{"compound": "O-deficient site (V_O) with added S close to the a-SiO2/a-InGaZnO4 interface", "system": "d_int = 1.3 Å (in a-InGaZnO4, from interface #1)", "method": "HISS", "remark": "one site in one model; a metastable level in HSE06; includes a wider rearrangement of the stack; the same calculation in HSE06 missed its lab check", "(+3/+2) charge transition level above the a-InGaZnO4 VBM [eV]": 1.59, "(+1/0) charge transition level above the a-InGaZnO4 VBM [eV]": 1.43}
{"compound": "O-deficient site (V_O) with added N close to the a-Al2O3/a-InGaZnO4 interface", "system": "d_int = 0.6 Å (in a-Al2O3, from interface #1)", "method": "DFT-HSE06", "remark": "one site in one model; a lower electronic state wasn't relaxed; includes a wider rearrangement of the stack; this method missed its lab check", "(+3/+2) charge transition level above the a-InGaZnO4 VBM [eV]": 1.44}